Calculated properties

1. WN (P63mc), (10-10) surface, 10.0 Å film: DFT (PBEsol) vacuum work function 4.9 eV [measured: WN (phase not stated): work function = 5 eV (capacitor top electrode material)]
2. Al2GeI2Pb (P3m1), sheet, number of layers: 1: DFT-LDA (remark: doubtful) vacuum work function 4.1 eV
3. Ni2GeSi (Pmn21), (100) surface, 6.8 Å film: DFT (PBE) vacuum work function 4.6 eV
4. Sn2Ge2S4Te3Se, sheet: HSE06 hybrid DFT (remark: doubtful: this k-mesh is coarse for a metal) vacuum work function 5.4 eV
5. ordered Mg0.25Cd0.75 (111) surface (Pm-3m), 5.1 Å thick: PBE+D3(BJ) vacuum work function 3.9 eV
6. ordered W0.5Mo0.5Si2 (100) surface (C2/m), 11.7 Å thick: DFT-LDA vacuum work function 4.7 eV
7. aluminum (111) surface (Fm-3m), 9.3 Å thick: r2SCAN meta-GGA vacuum work function 4.1 eV [measured: work function = 4.3 eV (single crystal, (111) face)]
8. LaNiSi (110) surface (I41md), 7.4 Å thick: DFT (PBE) vacuum work function 3.4 eV
9. Al5Ni2 (100) surface (C2/m), 8.9 Å thick: r²SCAN+rVV10 vacuum work function 4.1 eV
10. fluorite-type cobalt disilicide (110) surface (Fm-3m), 3.8 Å thick: DFT (PBE) vacuum work function 4.8 eV [measured: CoSi2 (Fm-3m): work function = 4.4 eV]
11. C54 TiSi2 (Fddd), (010) surface, 8.1 Å film: DFT (PBE) vacuum work function 4.7 eV [measured: TiSi2 (Fddd): work function = 3.95 eV]
12. PbTh (11-20) surface (R-3m), 3.5 Å thick: r²SCAN+SOC vacuum work function 3.3 eV
13. MoSSe, Cl on the Se site in a sheet, 8.33% Cl substitution: DFT (PBEsol) (remark: doubtful) vacuum work function 3.9 eV
14. NiPdSi2 (010) surface (Pmc21), 11.9 Å thick: DFT (PBEsol) vacuum work function 4.3 eV
15. ordered Ga0.25Al0.75, (100) film, t_film ≈ 13 Å, surface ∥ parent {211}_cubic, outermost Ga → Si: DFT (PBE) vacuum work function 4.4 eV
16. PdPtSi2 (100) surface (Pmn21), 7.2 Å thick: DFT (PBE) vacuum work function 4.8 eV
17. AgAl, (11-20) film, ca. 9 Å thick, outermost aluminum exchanged for gallium: DFT (PBE) vacuum work function 4.1 eV
18. ordered W0.8Mo0.2 (010) surface (Fmmm), 6.7 Å thick: DFT (PBEsol) vacuum work function 4.9 eV
19. Nb2NiS5 (Cmcm), sheet, layer count 2: PBE+D3(BJ) vacuum work function 5.6 eV
20. CoNiSi4 (Pmmn), (100) surface, 3.8 Å film: DFT-LDA vacuum work function 4.7 eV
21. ordered TiSi0.5Ge0.5 (010) surface (P-6m2), 5.2 Å thick: optB88-vdW vacuum work function 3.7 eV
22. MoTa (100) surface (Cmmm), 6.4 Å thick: DFT (PBE) vacuum work function 3.9 eV
23. CoSe (P4/nmm), sheet, 2 layers: DFT-LDA vacuum work function 4.0 eV
24. perovskite calcium ruthenium trioxide (100) surface, 8.3 Å thick: DFT (PBEsol) vacuum work function 4.5 eV
25. Fe3Ni2 (0001) surface (R-3m), 8.1 Å thick: vdW-DF2 vacuum work function 3.6 eV
26. NiGaS2Br2 (Pmm2), sheet, 2 layers: r2SCAN meta-GGA vacuum work function 5.9 eV
27. B2CrW (010) surface (Amm2), 4.5 Å thick: rVV10 (remark: doubtful) vacuum work function 4.8 eV
28. C40 niobium disilicide (0001) surface (P6222), 8.8 Å thick: DFT-LDA vacuum work function 4.2 eV [measured: NbSi2 (P6222): work function = 4.34 eV]
29. ordered Mg0.25Zn0.75O (010) surface (Amm2), 3.9 Å thick: DFT (PBEsol) vacuum work function 5.6 eV
30. NiSi3TiZr (010) surface (Amm2), 5.6 Å thick: r2SCAN meta-GGA vacuum work function 4.4 eV
31. Se4TaW (C2/m), sheet, number of layers: 1: optB88-vdW vacuum work function 5.5 eV
32. La3Sc, (0001) film, ca. 8 Å thick, outermost lanthanum exchanged for lutetium: DFT-LDA vacuum work function 3.7 eV